{"formula": "ZrRhGe", "sg": "F-43m", "xc": "r2SCAN meta-GGA", "mean atomic volume [Å3/atom]": 19.0}
{"formula": "RaNbO3", "sg": "P63/mmc", "xc": "r2SCAN+rVV10", "theoretical E_g^dir [eV]": 0.19}
{"formula": "Sm4RhSn4", "sg": "Pnma", "case": "neutral Sn vacancy, Sn-rich", "xc": "r2SCAN meta-GGA", "formation enthalpy [eV]": 2.12}
{"formula": "K4Pd3Se2", "sg": "P-3m1", "xc": "r2SCAN meta-GGA", "compression modulus [GPa]": 27}
{"formula": "LaNiGe", "sg": "I41md", "xc": "r2SCAN meta-GGA", "modulus of rigidity [GPa]": 34, "Young's modulus E [GPa]": 90}
{"formula": "TiOI2", "sg": "Cmc21", "case": "(100) face", "xc": "r2SCAN meta-GGA", "specific surface energy [J/m2]": 0.01}
{"formula": "YCu2ScTeSe3", "sg": "P63mc", "case": "interstitial H", "xc": "r2SCAN, against HSE06's band edges", "donor level below the CBM [eV]": 1.10, "deepest defect level measured from the nearest band edge [eV]": 0.17, "acceptor ionisation energy (E_A − E_V) [eV]": 0.17, "formation energy of H_i⁺ at the VBM [eV]": 1.71}
{"formula": "Y3Ni8", "sg": "Im-3m", "case": "(110) face", "xc": "r2SCAN meta-GGA", "specific surface energy [J/m2]": 1.62}